Computed values

## NaO₆Pb₂Pu (R3)
r²SCAN shifted to the HSE06 gap results
n_o(589 nm): 2.61
n_c(589 nm): 2.48

## Ba₃Ga₂Si₂ (Immm)
r²SCAN results
reflectance at a wavelength of 450 nm: 45 %
reflectance at a wavelength of 550 nm: 39 %
reflectance at a wavelength of 633 nm: 42 %
reflectance at a wavelength of 650 nm: 42 %

## BiLiYb (Pnma)
HSE results
calculated energy band gap: 0.40 eV

## Ge₂Li₂RaZn₂ (R-3m)
HSE results
calculated energy band gap: 0.00 eV

## Al₂Te₃ (R3)
r²SCAN+rVV10 shifted to the HSE06 gap results
RI (long-wavelength limit): 2.76
ε_∞: 7.63
589 nm refractive index: 3.07
long-wavelength birefringence: 0.159
Δn(589 nm): 0.292
direct absorption edge (α = 1 μm⁻¹): 2.07 eV

## BaHfSe₃ (Cmcm)
r²SCAN+rVV10 results
energy offset between the first and second valence bands: 0.00 eV

## Y3ScRu4 (P4/mmm)
r²SCAN results
bare plasma frequency ω_pl: 6.25 eV
root mean square (RMS) electron velocity on the Fermi surface: 6.58 ×10⁵ m/s
product of resistivity and mean free path: 8.90 ×10⁻¹⁶ Ω m²
ω_p,min: 5.54 eV
Drude plasma energy (maximum over directions): 6.58 eV
product of resistivity and electron mean free path along the most favourable axis: 8.06 ×10⁻¹⁶ Ω m²

## O₁₂Re₃Yb (P6₃/m)
r²SCAN results
elastic stiffness constant C11: 34.4 GPa
elastic stiffness constant C12: 19.6 GPa
elastic stiffness constant C13: 23.2 GPa
elastic stiffness constant C33: 66.8 GPa
elastic stiffness constant C44: 8.4 GPa

## Hf4GaN2 (Cmcm)
r²SCAN results
E_f: -1.30 eV per atom

## Mo₄TiV₃ (P4/mmm)
r²SCAN results
E_f: -0.09 eV per atom

## MnSi₂Ti₂ (P4/mbm)
r²SCAN results
elastic shear modulus: 99.5 GPa
modulus of elasticity: 240 GPa
Poisson's ratio: 0.20
mass density: 4.74 g/cm^3
inverse volume compressibility: 135 GPa
A_U: 0.94

## Br₅I₂Mg₂Rb₃ (I4/mmm)
r²SCAN+rVV10 results
NN Mg–Br separation: 2.66 angstrom
NN Mg–I separation: 2.89 angstrom
NN Rb–Br separation: 3.59 angstrom

## In₃Ir₂ (Immm)
r²SCAN results
shortest Ir–Ir bond length: 2.59 angstrom
NN Ir–In separation: 2.65 angstrom

## CoTi₂V₂ (I4/mmm)
r²SCAN results
bare plasma frequency ω_pl: 3.99 eV
root mean square (RMS) electron velocity on the Fermi surface: 2.80 ×10⁵ m/s
product of resistivity and mean free path: 9.18 ×10⁻¹⁶ Ω m²
ω_p,min: 1.88 eV
Drude plasma energy (maximum over directions): 4.70 eV
product of resistivity and electron mean free path along the most favourable axis: 6.61 ×10⁻¹⁶ Ω m²

## Mg₂Pt₈Sb (P4/mmm)
r²SCAN results
magnitude of e²qQ/h at the Sb site: 24.6 MHz
position of the highest-frequency peak in the antimony NQR spectrum: 7.39 MHz

## CNbPTi (P-3m1)
r²SCAN results
unscreened Drude plasma frequency ħω_p: 2.83 eV
minimum principal-axis bare plasma energy ħω_p,min: 2.77 eV
energy of the lowest-lying plasmon: 21.38 eV
solar absorptance α_s (opaque): 44 %
luminous transmittance T_lum for a 10 nm thin film: 23 %
bandwidth of hyperbolic dispersion: 0.00 eV

## C7H11N3O3 (P-1)
r²SCAN+rVV10 results
conduction-band effective mass at 9° from the a axis: 4.8 m_e
electron effective mass at 23° from [110]: 32 m_e

## BaGe₂LaZn₂ (P-3m1)
r²SCAN results
interband contribution to ε_2 at 3 eV: 12
interband contribution to ε_2 at 5 eV: 7.6

## AgF₆Mn (P-1)
r²SCAN+U results
effective density of states for holes at room temperature: 4.5e+20 cm⁻³
energy offset ΔE to the next same-spin valence band: 0.63 eV
depth of the opposite-spin valence-band top below the VBM: 0.34 eV

## La₂O₆PdZn (R-3)
r²SCAN results
elastic stiffness constant C15: 13.9 GPa

## BrNZn₂ (Pna2₁)
r²SCAN results
electron DOS mass m_de: 0.24 m_e
CB effective density of states at room temperature: 2.9e+18 cm⁻³
splitting between the lowest and second-lowest conduction bands: 1.60 eV
valence-band hole effective mass: 1.4 m_e
hole density-of-states effective mass: 3.8 m_e
effective density of states for holes at room temperature: 1.8e+20 cm⁻³

## Y2PtSi (Amm2)
r²SCAN results
Y 4d electron count per atom (filled states): 2.0
barycentre of the filled part of the Y 4d band referenced to the Fermi energy: -2.21 eV
Pt 5d electron count per atom (filled states): 9.0
barycentre of the filled part of the Pt 5d band referenced to the Fermi energy: -3.52 eV
Si 3p electron count per atom (filled states): 3.2
barycentre of the filled part of the Si 3p band referenced to the Fermi energy: -2.26 eV

## LiEuAs (Pnma)
r²SCAN results
saturation magnetic polarisation J_s: 1.24 T
Fermi-level spin polarization: 100 %

## HfPtAu (P4/mmm)
r²SCAN results
Hf 5d electron count per atom (filled states): 3.0
barycentre of the filled part of the Hf 5d band referenced to the Fermi energy: -3.27 eV
Pt 5d electron count per atom (filled states): 9.0
barycentre of the filled part of the Pt 5d band referenced to the Fermi energy: -3.25 eV
Au 5d electron count per atom (filled states): 9.5
barycentre of the filled part of the Au 5d band referenced to the Fermi energy: -5.48 eV

## K₄O₁₂Pu₃Sr (Im-3m)
r²SCAN shifted to the HSE06 gap results
direct-transition absorption coefficient α(589 nm): 0.00 per μm
ideal solar conversion efficiency of a 0.5 micron thick PV cell without phonon-assisted absorption: 14.5 %

## MgMoO₄·H₂O (P-1)
r²SCAN results
magnitude of e²qQ/h at the Mo site: 0.776 MHz
position of the highest-frequency peak in the molybdenum NQR spectrum: 0.228 MHz

## Rb2MgNp3O12 (C2/m)
r²SCAN+U results
magnetic moment per atom: 0.06 μB per atom

## Cu₄PaPd (F-43m)
r²SCAN results
DOS at the Fermi level (SOC included): 0.60 per eV per atom

## Sc3PtAu2In3 (P-62m)
r²SCAN results
In 5s electron count per atom (filled states): 1.2
barycentre of the filled part of the In 5s band referenced to the Fermi energy: -6.13 eV
In 5p electron count per atom (filled states): 2.5
barycentre of the filled part of the In 5p band referenced to the Fermi energy: -2.92 eV

## Au₄Ga₃La (P4/mmm)
r²SCAN results
shortest Ga–Ga bond length: 2.50 angstrom
NN Au–Ga separation: 2.58 angstrom
NN La–Au separation: 3.38 angstrom

## Mn₄NbZr (R3m)
r²SCAN results
E_f: -0.06 eV per atom

## Gd₄Mo₄O₁₁ (Pbam)
r²SCAN+U results
average net Bader charge per Gd atom: 2.16 e
average net Bader charge per Mo atom: 1.45 e
average net Bader charge per O atom: -1.31 e